## hexagonal V-Ag compound VAg3 (P6_3/mmc, No. 194)
SevenNet-0 (machine-learned potential) results
E_form: 0.29 eV per atom

## tetragonal CaRuAs (calcium ruthenium arsenide) (P4/nmm, No. 129)
rVV10 results
E_form: -0.60 eV per atom

## orthorhombic Tl2Ag2SeS (Ima2, No. 46)
DFT (PBEsol) results
E_form: -0.20 eV per atom

## hexagonal Na-Ni-Ga compound NaNi2Ga (P6_3/mmc, No. 194)
DFT (r2SCAN) results
E_form: -0.02 eV per atom

## monoclinic KLaNb2O6 (potassium lanthanum niobium oxide) (C2/m, No. 12)
DFT (r2SCAN) results
E_form: -2.84 eV per atom

## monoclinic CuScAlSe2Te2 (C2, No. 5)
DFT (r2SCAN) results
E_form: -0.77 eV per atom

## hexagonal PdSe (palladium(II) selenide) (P6_3/mmc, No. 194)
vdW-DF3-opt2 results
E_form: -0.26 eV per atom

## Cs2HfO3 (P21/c)
DFT (r2SCAN) results
E_form: -2.60 eV per atom

## tetragonal SbAsSe (P4/nmm, No. 129)
DFT (r2SCAN) results
E_form: 0.11 eV per atom

## Co3IrN (Pm-3m)
PET-OMat-S (machine-learned potential) results
E_form: 0.13 eV per atom

## monoclinic MoCo2NiSi5 (molybdenum cobalt nickel silicide) (Cm, No. 8)
BEEF-vdW results
remark: doubtful: it includes the strain energy of another functional's geometry
E_form: -0.30 eV per atom

## tetragonal Mo-W-Al compound Mo5W4Al (P4/mmm, No. 123)
SevenNet-l3i5 (machine-learned potential) results
E_form: -0.07 eV per atom